Computed values

Crystal  System  Functional  Remark  E_ads (negative for stable adsorption) [eV]
adsorbed H₂O₂ on a dried amorphous SiO₂ surface having strained, exposed Si atoms and 1.4 free OH groups per nm²  adsorbed as the whole molecule, 0.69 per square nanometre  HSE06-D3//r2SCAN+rVV10  the same calculation in r2SCAN+rVV10 missed its lab check; one small patch, and a learned potential made the glass; the surface is metastable, as it has a lower form  -1.01